First-principles data

formula  case  method  remark  +2/+1 trap level above the valence band edge of 4H-SiC [eV]
near-interface Si dangling-bond defect (three C neighbors) in the polar-face SiO<sub>2</sub>/4H-SiC stack after substitution of As for the undercoordinated atom  distance from interface 1 0.8 Å, within 4H-SiC, (0001) Si-face in contact with SiO<sub>2</sub>  HSE06  one site in one model; one charge is only metastable; this method missed its lab check  -0.38